Computed values

LAK on r2SCAN geometries predicts that an O atom (bonded to 1 In, 1 Ga and 2 Zn at 1.93 to 2.27 Å) in amorphous oxide with a metal composition of In:Ga:Zn = 5:1:3 (defect-free quenched configuration #5) (remark: such values missed their lab check; a learned potential made the glass) has a quadrupole coupling C_Q of ¹⁷O of 2.11 MHz.
optB86b-vdW on r2SCAN geometries gives the point defect K(V) in vanadium nitride (P-6m2, #187) (chemical potentials bounded by the elemental phases or spontaneous vacancy formation, competing compounds not considered) (remark: not checked against measurements; a structure wasn't relaxed in its final electronic state) a solution energy (V-rich, K from bulk K) of 9.64 eV and a solution energy (N-rich, K from bulk K) of 6.90 eV.
ωB97M-V/SMD//B3LYP-D4 with 12 explicit outer waters predicts that the aqueous equilibrium [Y(C4H5O6)(H2O)6]²⁺ ⇌ [Y(C4H4O6)(H2O)5]⁺ + H2O + H⁺ (ligand, in any protonation state: L-tartrate) (remark: this method missed its lab check; the method's mean absolute error on like measurements is 1.6 log units) has a pKa at 25 °C of -0.5 and a standard Gibbs energy of reaction at 25 °C of -2.9 kJ/mol.
r2SCAN+rVV10 predicts that the 6-cation-layer free-standing (0001) slab of hexagonal wurtzite ZnO (P63mc) (2×2 supercell, 1 NH2⁻ adsorbed on the positive surface and as many H⁺ on the negative surface per 36 Å² cell) (remark: not checked against measurements) has a mean bond length in cation layer 1 (counted from the polarization's positive face) of 1.961 Å, a mean bond length in cation layer 2 (counted from the polarization's positive face) of 1.949 Å, a mean bond length in cation layer 3 (counted from the polarization's positive face) of 1.946 Å, a mean bond length in cation layer 4 (counted from the polarization's positive face) of 1.947 Å, a mean bond length in cation layer 5 (counted from the polarization's positive face) of 1.947 Å and a mean bond length in cation layer 6 (counted from the polarization's positive face) of 1.927 Å.
r2SCAN+rVV10 gives MeOH adsorbed on bare amorphous Al2O3 (coverage 0.90 per nm², intact) (remark: not checked against measurements; one small patch, and a learned potential made the glass; at best metastable, as a reacted form is lower in r2SCAN+rVV10) an adsorption energy (negative if bound) of -1.51 eV.
CCSD(T) with measured sublimation enthalpies and rev-vdW-DF2's formation energy of the solid predicts that the reaction 1/2 [Cu(Me-amd)]2(g) + 3 Al(CH3)3(g) → CuAl2(s) + Al(Me-amd)(CH3)2(g) + 7 CH3(g) (Me-amd: N,N'-dimethylacetamidinate) has a reaction enthalpy at 298 K of 9.71 eV.
r2SCAN+rVV10 predicts that polar orthorhombic (Pca21) Hf0.5Zr0.5O2 with Ce on 12.5% of the cation sites ((111) film, 0% biaxial strain, one Hf14Zr14Ce4O64 SQS, lowest-barrier unconstrained switching path found, 32 f.u.) (remark: not checked against measurements) has a switching barrier of 36.9 meV per formula unit.
r2SCAN+rVV10//rev-vdW-DF2 predicts that layer of N adatoms on the (110) surface of RuAl with mixed Al-Ru termination (1.01 nm² of surface per periodic cell) (remark: not checked against measurements; the slab's lower magnetic state isn't used) has a mean formation energy per adsorbate (1.0 per nm², against N2(g)) of -1.06 eV, a mean formation energy per adsorbate (3.9 per nm², against N2(g)) of -0.98 eV, a mean formation energy per adsorbate (5.9 per nm², against N2(g)) of -0.74 eV and a mean formation energy per adsorbate (7.9 per nm², against N2(g)) of -0.57 eV.
r2SCAN ΔSCF predicts that the (C(O)–Cl(O)) defect complex in baddeleyite (zirconia) (charge +3, on the O site with 3 Zr at 2.05 to 2.16 Å, atom: Zr with 5 O at 2.04 to 2.21 Å, 1 Cl at 2.45 Å and 1 C at 2.52 Å, 2.2 Å from the defect) (remark: such values missed their lab check, which had only other elements) has a core-level Zr 3d binding-energy shift (relative to the perfect crystal) of 0.16 eV, an initial-state part of the Zr 3d shift (relative to the perfect crystal) of 0.55 eV and a final-state (screening) part of the Zr 3d shift (relative to the perfect crystal) of -0.39 eV.
HSE06-D3(BJ)//r2SCAN+rVV10 gives the reaction Cl* + H* → HCl(g) (recombinative desorption) at neighbouring atoms of two dimers in one row (Ge-Cl and Ge-H) on otherwise clean Ge(001)-2×1, with one P atom as the first atom's partner in its dimer (2.56 nm² cell) (remark: not checked against measurements) a reaction energy (to the adsorbed products, before desorption) of 1.82 eV.
optB88-vdW//rev-vdW-DF2 gives HCOOH* → CHOH* + O* on Ir(111) at an hfac precoverage of 1.9 nm⁻² (1.61 nm² cell, hfac: hexafluoroacetylacetonate) (remark: the same calculation in rev-vdW-DF2 missed its lab check on clean surfaces' barriers; any barrier to entering the layer is left out) an energy of the transition state relative to the gas-phase reactant of 0.15 eV.
PW6B95-D3(BJ)//ωB97X-D3(BJ) predicts that the reactant complex of the gas-phase ligand exchange Nb((CH3)3CN)(N(CH3)2)3 + BCl3 → Nb((CH3)3CN)(N(CH3)2)2Cl + BCl2N(CH3)2 (total electron spin 0) (remark: not checked against measurements) has an enthalpy at 298 K relative to the separated reactants of -171.2 kJ/mol.
ωB97M-V//ωB97X-D3(BJ) predicts that the gas-phase dissociation PdCpH⁻ → PdCp + H⁻ (remark: not checked against measurements; a structure keeps a stray imaginary mode) has a dissociation energy at 0 K of 3.15 eV.
ωB97M-V/SMD//B3LYP-D4 predicts that the second transition state in the aqueous cleavage of the In-N bond of In(NH2)2(NH3)-NHIn(NH2)2(NH3) (a cluster model of InN) by H2O2 (keeping its O-O bond) (3 further explicit waters, etchant at 1 mol/L, a path on which the metal first binds the new group; at this point: In-N breaks) has a In-N Wiberg bond order (bond to the leaving group) of 0.14, an intrinsic atomic orbital charge on the central In of 1.44 e and an intrinsic atomic orbital charge on the leaving N of -1.02 e.
r2SCAN+rVV10 predicts that a C atom (in C5H7O2; bonded to O and 2 C; one of 2 alike) of reacted acetylacetone (enol) (split into C5H7O2 (on Hf) and H (on O)) on HfO2(-111) (monoclinic, hydroxylated, 2.3 terminal OH + 2.3 bridging OH + 2.3 H2O per nm²) (θ = 0.76 nm⁻²) (remark: other products may be lower) has a bond length C-O of 1.26 Å, a shortest bond length C-C of 1.41 Å, a longest bond length C-C of 1.50 Å and a height above the adsorbate-free surface's top heavy atom of 2.3 Å.
optB88-vdW//rev-vdW-DF2 predicts that the reaction H2O* → OH* + H* on Rh(111) precovered with 3.0 PF3 per nm² (1.01 nm² cell) (remark: not checked against measurements) has a reaction energy (each species adsorbed separately) of 0.10 eV.
transition-state theory on r2SCAN+rVV10 gives the reaction Na-O + NH3 → Na-NH2 + H-O of one molecule with one Na-O bond in amorphous-phase Na2Si2O5 (selected Na–O bond, r = 2.2 Å, low TS and product energy, Na (attacked) bound to 3 O, O (leaving) bound to 1 Si and 2 Na at 87° and 145° to the bond) (remark: not checked against measurements; a learned potential made the glass; other bonds change too; may be several orders of magnitude too high; the search is unsure in glasses with a metal; includes a lasting rearrangement of the glass; no tunnelling or back reaction) a log10 of the rate per bond in s⁻¹ (in equilibrium with the gas at 1 bar, 25 °C) of -2.4.
rev-vdW-DF2 gives the band of the umbrella of CH3 bonded to N (2 modes per cell) at the reacting site before the step (O)2Hf(NEtMe)2* + H2O → (O)2Hf(NEtMe)(OH)* + HNEtMe (earlier: Hf(NEtMe)4 binds at O-H and loses NEtMe as HNEtMe, then the grafted group loses NEtMe as HNEtMe to another O-H) on amorphous SiO2 with a surface OH density of 4.1 nm⁻² (cell covering 1.5 square nanometres) (remark: such values missed their lab check in r2SCAN+rVV10; one small patch, and a learned potential made the glass) a harmonic wavenumber (intensity-weighted mean) of 1398 cm-1.
optB88-vdW//rev-vdW-DF2 gives the reaction ZrF4* + AlI3* → AlFI3* + ZrF3* on D0₂₃-structured ZrAl3(110) with Al termination (remark: this method puts whole depositions too far uphill) a reaction energy (each species adsorbed separately) of 1.35 eV.
HSE06 on r2SCAN geometries gives a Ga atom (bonded to 5 O; 3.30 Å from the defect) at an O vacancy (charge +2; the missing O was bonded to 3 Ga; nearest metals Ga at 1.8 Å, Ga at 1.9 Å, Ga at 3.3 Å, Ga at 3.5 Å and Ga at 3.6 Å) in amorphous In-Ga oxide (In:Ga = 1:5) (remark: such values missed their lab check; a learned potential made the glass; includes a lasting rearrangement of the glass; the sign means little, as η is near 1) a quadrupole coupling C_Q of ⁷¹Ga of 12.3 MHz.
hybrid DFT (HSE06) predicts that an O vacancy with added H near the interface of amorphous La2O3 on amorphous SiO2 (6.1 Å into the amorphous La2O3 from interface 1) (remark: one site in one model; includes a wider rearrangement of the stack; not checked against measurements) has a binding energy (positive if bound) relative to interstitial H 5.5 Å into the amorphous La2O3 (Fermi level at the CBM of amorphous La2O3) of -1.93 eV.
r2SCAN-D4/SMD//B3LYP-D4 gives the aqueous cleavage of the Ta-O bond of TaO(OH)2-OTaO(OH)2 (a cluster model of Ta2O5) by water (4 further explicit waters, in pure water, hydrolysis) (remark: this method missed its lab check; includes the metal's uptake of water; the metal may hold too few waters; forms with a further bridge, which can be much lower, were left out) a Gibbs energy of the reactant complex relative to the separated reactants (25 °C) of -105.1 kJ/mol, a Gibbs energy of the transition state relative to the separated reactants (Ta-O breaks, 25 °C) of -40.8 kJ/mol and a Gibbs energy of the product complex relative to the separated reactants (25 °C) of -68.8 kJ/mol.
DFT (r2SCAN) predicts that an Re atom inserted into amorphous Ta50N32O18 (largest-void insertion with ionic relaxation, mean of the per-site values) (remark: not checked against measurements; a learned potential made the glass; the glass settled further at some sites) has a solution energy (against bulk Re) of 1.62 eV.
DFT (r2SCAN) gives an In dangling bond (back-bonded to two P and one O) near the Al2O3/In-terminated InP(001) interface (0.5 Å into the InP from interface 1, the upper cation-terminated (001) face of InP against Al2O3, total charge 0, reaction: In-H → bare In + H on a nearby anion) (remark: one path at one site in one model; only H's modes are counted; not checked against measurements) a zero-point correction to the forward barrier (with hydrogen) of -0.046 eV, a zero-point correction to the forward barrier (with deuterium) of -0.032 eV, a zero-point correction to the reverse barrier (with hydrogen) of -0.171 eV, a zero-point correction to the reverse barrier (with deuterium) of -0.121 eV, a zero-point correction to the reaction energy (with hydrogen) of 0.125 eV and a zero-point correction to the reaction energy (with deuterium) of 0.088 eV.
HSE06 (relaxed in HSE06) gives O-site vacancy in amorphous quaternary In–Ga–Zn–O, In:Ga:Zn = 2:1:2 (remark: a learned potential made the glass; not checked against measurements; the RPA puts such levels lower in energy) a standard deviation over samples of the transition level (+2/0, between each charge's most stable site) of 0.17 eV.
rev-vdW-DF2 predicts that CH3 adsorbed on Ru(10-15) precovered with 1.8 (Cp) per nm² (1.69 nm² cell) has a net Bader charge on the adsorbate of -0.32 e, a work function change on adsorption of -0.06 eV and a highest harmonic wavenumber of the adsorbate of 3000 cm-1.
hybrid DFT (HSE06) gives interstitial H near the interface of Si3N4 on GaN(1-100) (5.8 Å into the GaN from interface 2, bonded to 1 Ga + 1 N at charge +1, bonded to 3 Ga at charge -1) (remark: one site in one model) a net spin moment (charge state +1) of 0.00 μB, a length of the H atom's shortest bond, to N (charge state +1) of 1.005 Å and an intrinsic atomic orbital (IAO) charge of the H atom (charge state +1) of 0.24 e.
r2SCAN on HSE06 geometries gives the (N(P)–V(P)) defect complex in gallium phosphide (charge 0, spin 1/2, about C1 symmetry, nucleus: Ga with 1 N at 2.03 Å and 3 P at 2.38 to 2.40 Å, 3.39 Å from the atom with the most spin) (remark: this charge is never the stable one) a net spin on the atom (in its Voronoi cell) of 0.015 electrons.
DFT (r2SCAN) predicts that Ti replacing Sc at the coincidence interface between Al3Sc(111) and Ru(0001) (1 solute per 0.87 nm², 3:13 surface unit cell match, twist angle 16.1°, Ru strain 2.7% and 2.7%) (remark: this method missed its lab check; an idealized interface, with no sites tried inside the Ru; the conductor would break within itself first) has a Rice-Wang change in the work of separation per solute atom (negative if embrittling) (solute on the Ru fracture surface) of 1.79 eV and a change in the work of separation per area (solute on the Ru fracture surface) of 0.33 J/m².
r2SCAN+rVV10 predicts that the reaction Ge-Ge + H2S → Ge-SH + H-Ge of one molecule with one Ge-Ge bond in amorphous-phase GeSe (scission of a representative 2.72 Å Ge–Ge bond, attacked end attached to 2 Se and 1 Ge, leaving end to 2 Se and 2 Ge at 114°, 115° and 127° relative to the scissile bond) (remark: barely checked against measurements; a learned potential made the glass; probably about 0.2 eV too low, to judge by coupled cluster on molecules; includes a lasting rearrangement of the glass) has a transition-state energy (relative to the free gas and the empty glass) of 1.21 eV.
HSE06 (relaxed in HSE06) gives interstitial F in amorphous InGaZnO4 (mean over sites) (remark: a learned potential made the glass; not checked against measurements; a lower hop is often missed; one hop doesn't show how mobile it is) a lowest single-hop barrier (charge -1, F moves to another place) of 1.08 eV.
DFT (r2SCAN) gives an O atom (bonded to 3 In and 1 Ga; 3.99 Å from the defect) at an O vacancy with one H 3.3 Å away (charge -1; as H on metal; the missing O was bonded to 2 Ga and 1 Zn; the metals nearest to the vacant site are Ga at 1.6 Å, In at 2.0 Å, Ga at 2.2 Å, Zn at 3.3 Å and In at 3.7 Å) in amorphous oxide with a metal composition of In:Ga:Zn = 10:1:1 (remark: such values missed their lab check; a learned potential made the glass; it may ionize in a larger cell; metals trap two of the electrons, and in HSE06 such forms are almost never as stable as charge +1; includes a lasting rearrangement of the glass; the sign means little, as η is near 1) a quadrupole coupling C_Q of ¹⁷O of -2.23 MHz and a field-gradient asymmetry η of 0.95.